Calculated properties

formula & space group & system & method & remark & ΔE$_{B}$(Ba 3d) relative to Ba_Hf (q = -2) [eV] \\
\hline
monoclinic HfO$_{2}$ & No. 14 & Ba$_\text{Hf}$-F$_\text{i}$, charge -3, on the O site with 3 Hf at 2.04 to 2.14 Å, atom: Ba with 7 O at 2.39 to 2.65 Å and 1 F at 2.54 Å, part of the defect & HSE06 ΔSCF on r²SCAN geometries & such values missed their lab check, which had only other elements & -0.06 \\